Calculated properties

DFT (r2SCAN) predicts that potassium disilicate (K2Si2O5) (No. 87) has a magnetization M of 0.0 μB/atom.